In the lab, Ba1 O6 Ta2 (phase not stated) shows a static permittivity of 22 (film, sputtered). r2SCAN+D3(BJ)-ATM gives Ba1 O6 Ta2 (C2/m) a low-frequency dielectric constant of 13.4.